Task: estimate the r²SCAN result for ZnPd$_7$P$_2$ in I4/mmm.
Answer: lightness in the CIE L*a*b* color space 79, a* 3, CIELAB b* 5 and CIELAB chroma 6

Task: estimate the r²SCAN result for Mn2ScSe3 in C2/m.
Answer: shortest Mn–Se distance 2.69 Å and shortest Sc–Se distance 2.73 Å

Q: What does r²SCAN give for PtScSr in P4/nmm?
A: The V/N is 27.1 Å3/atom.

Q: What does r2SCAN+rVV10 give for C$_{14}$H$_{28}$N$_2$O$_4$ in P-1?
A: The C24 is 4.2 GPa, the C25 is -1.9 GPa, the C26 is -5.0 GPa, the C34 is 2.5 GPa, the C35 is 0.5 GPa and the C36 is 0.3 GPa.

Q: What does r²SCAN give for Zr2TiSe4 in C2/m?
A: The C11 is 128 GPa, the C12 is 40.7 GPa, the C13 is 50.0 GPa, the C22 is 132 GPa, the C23 is 47.1 GPa and the C33 is 121 GPa.

Task: estimate the r²SCAN result for Al$_3$AuSr$_3$Ge$_2$ in P-62m.
Answer: average interband dielectric loss factor ε″ over the 800–2500 nm band 22

Task: estimate the r²SCAN result for Mo$_6$TaHf in Amm2.
Answer: density of states at the Fermi energy including spin-orbit interaction 0.53 per eV per atom

Task: estimate the r2SCAN+rVV10 shifted to the HSE06 gap result for AuRbSe$_2$S in C2/c.
Answer: long-wavelength limit of the optical refractive index n$_∞$ 2.55, electronic part of the relative permittivity (ε$_{el}$) 6.48, n(589 nm) 2.93, double refraction at long wavelengths 0.484, birefringence at 589 nm 0.733 and threshold energy for direct absorption of 1 per micrometer 2.31 eV